First-principles data

compound, space group, method, ΔHf [eV per atom]
Ga3Nb12BO36, Cm, r²SCANh, -2.65
CNSOF5, P-1, r²SCAN+rVV10, -1.34
Y3ONS2, C2/m, HSE06, -2.57
TaSbO4, Pnna, r2SCAN, -2.42
LiCuIn2Se4, I-4, r2SCAN, -0.80
Ba2Ag2Te3, R-3m, r²SCAN+rVV10, -1.23
Mg8Cd4Zn4OS15, Cm, r²SCANh, -1.33
CaPd5Ge2, I4/mmm, r2SCAN, -0.48
Ba6Cd2In, Fmmm, r2SCAN, -0.32
GaAl16As15S48, Cm, optB86b-vdW, -0.63
Nb2CBi2, R-3m, r2SCAN, -0.32
Na2MgSiO4, Pc, HSE06, -2.54